Calculated properties

- MoScBaKO6 (P4/nmm, no. 129): r2SCAN energy of formation -2.88 eV/atom
- Sr2(SeO4)2·H2O (P3_121, no. 152): r2SCAN energy of formation -1.67 eV/atom
- La2Sm2CdZnPdPtO12 (P-1): HSEsol (remark: 4f levels left out) calculated least direct gap 3.09 eV, calculated band gap with spin-orbit coupling 2.99 eV
- AcRhSi3 (C2/m), (10-2) surface: r2SCAN work function 3.67 eV